Crystal  Symmetry  Case  Method  Remark  Result
Y3Pt2Ga9  Immm  r2SCAN-relaxed structure, a < b < c  r2SCAN + Boltzmann transport with a constant mean free path  this method missed its lab check; so anisotropic that a polycrystal's value can lie far from the mean  Hall carrier concentration nH at 295 K (from the magnitude of the mean RH) 4.10 ×10²² cm⁻³; Hall mobility at 295 K normalized to a 1 nm mean free path 0.745 cm²/Vs
Si at the Σ = 5 (310)[001] symmetric tilt grain boundary in bcc Mo  -  solute in place of Mo, solute density per area 6.37 nm⁻²  PBEsol + Landauer transport  the same calculation in r2SCAN missed its lab check on pure metals' clean boundaries; the solute changed the boundary's structure  increase in resistance-area product over the clean boundary 0.515 fΩ m²; specific resistance (resistance × area) 1.15 fΩ m²; average electron reflection coefficient 59.3 %; G/A (Landauer) 0.5150 ×10¹⁵ S/m²
β-Si3N4  -  N-site Se, 3-coordinate N site, mean N–Si bond length 1.74 Å, spin-only moments 0 μB (charge -1) and 1 μB (charge -2), charge -1 in a higher-lying local minimum  HSE06  it has rearranged away from the named sites; one charge is never the lowest (negative U)  trap level Et − Ev (-/2-) 4.26 eV; trap depth Ec − Et (-/2-) 1.51 eV
CaCu5-type YCu5  P6/mmm  averaged over orientations, single crystal with fully diffuse surfaces  PBEsol + a Boltzmann size-effect model  not checked against measurements; its bulk resistivity comes from a calculation that missed its lab check  square-wire resistivity at 295 K and 5 nm linewidth 33.6 μΩ cm; square-wire resistivity at 295 K and 10 nm linewidth 22.1 μΩ cm; square-wire resistivity at 295 K and 20 nm linewidth 16.3 μΩ cm; square-wire resistivity at 295 K and 50 nm linewidth 13.0 μΩ cm
reaction Ru(C6H6)(chd)* → Ru(cyclo[CH2CHCHCHCHCH])(C6H6)* + H* on Ru(0001) precovered with 7.5 O per nm²  -  1.59 nm² cell, chd: 1,3-cyclohexadiene  r2SCAN+rVV10//rev-vdW-DF2  the same calculation in rev-vdW-DF2 missed its lab check on clean surfaces' barriers; any barrier to entering the layer is left out  ETS − E(gas-phase reactant) -0.39 eV
ionizing collision of an electron with a free BCl3 molecule producing BCl2 + Cl⁺ + 2e  -  -  ωB97M-V//ωB97X-D3(BJ)  not checked against measurements  0 K thermochemical threshold energy 18.15 eV
a-In–Ga–Zn–O with cation ratio In:Ga:Zn = 1:1:4  -  In atom (neighbours O at 2.08, 2.10, 2.12, 2.16 and 2.36 Å; H at 2.41 Å; nearest metal Ga at 3.06 Å; 2.41 Å from the defect) at interstitial H (charge 0; as H on metal; nearest metals Zn at 1.8 Å, Zn at 2.0 Å, In at 2.4 Å, Zn at 2.6 Å and In at 3.0 Å)  LAK on r2SCAN geometries  a learned potential made the glass; the structure isn't a minimum in HSE06; this form is never the stable one in HSE06  s-orbital spin population in the atom's PAW sphere -0.002 electrons; spin-up minus spin-down p occupancy of the atom's PAW sphere -0.002 electrons; net spin of d character in the atom's projector augmented-wave sphere 0.002 electrons
Y substituting for Hf at the 180° domain wall on (100) in ferroelectric orthorhombic (Pca2_1) HfO2  -  tetragonal mode in phase across the wall, in-register polar layers, -1 charge state, defect position (0.5, 0, 0.5) in nonpolar parent cell units, one defect every 51 Å² of wall, non-crossing wall motion (O within its cation tetrahedron)  r2SCAN+rVV10  not checked against measurements; the fixed cell favours places midway through a step; depends on the cell's width; uncorrected for its images' field, which can attract the wall  activation energy for the domain wall to step through the defect (easier direction) 0.239 eV; activation energy for the domain wall to step through the defect (harder direction) 0.242 eV; overall barrier to wall passage through the defect, lower-barrier direction 0.351 eV; overall barrier to wall passage through the defect, higher-barrier direction 0.354 eV
decomposition of adsorbed CHOH to adsorbed CH and adsorbed OH on Al/Ni-terminated NiAl(110)  -  -  rev-vdW-DF2  -  length of the breaking C-O bond in the transition state 1.89 Å; ν_imag of the transition state (magnitude, slab frozen) 267 1/cm; Q_ads^TS (Bader, net) -1.06 e; zero-point vibrational energy correction to the forward reaction barrier -0.06 eV
amorphous Al2O3 with 7.2 F atoms/nm²  -  Cl atom (bonded to Al of the surface) of reacted BCl3 (split into BCl2 (on O) and Cl (on Al)), surface coverage 0.90 nm⁻²  PBEsol ΔSCF on r2SCAN+rVV10 geometries  its lab check passed, but had no case like this; one small patch, and a learned potential made the glass; the surface is metastable, as it has a lower form; other products may be lower  Cl 2p3/2 core ionization energy (relative to the vacuum level of the surface with no adsorbate, calibrated using one experimental peak) 205.35 eV
a-In–Ga–Zn–O with cation ratio In:Ga:Zn = 4:2:3  -  O atom (bonded to 1 In, 2 Ga and 1 Zn; 2.98 Å from the defect) at an O vacancy holding one H (charge -1; as H on metal; the missing O was bonded to 2 In and 1 Ga; nearest metals Ga at 1.7 Å, In at 2.1 Å, Zn at 2.7 Å, In at 3.4 Å and Zn at 3.5 Å)  HSE06 on r2SCAN geometries  such values missed their lab check; a learned potential made the glass; it may ionize in a larger cell; metals trap two of the electrons, and in HSE06 such forms are almost never as stable as charge +1; includes a lasting rearrangement of the glass  ¹⁷O quadrupole coupling constant (C_Q) -2.16 MHz
N vacancy with added O near the interface of Al2O3 on GaN(0001)  -  Al2O3/GaN interface 1, gallium-polar (0001) orientation of the GaN, 1.5 Å into the GaN  HSE06  one site in one model  integrated spin density in charge state -1 0.00 Bohr magnetons; minimum bond length at the O atom (O–Ga bond), charge state -1 1.904 Å; IAO atomic charge of O for the defect in charge state -1 -0.75 e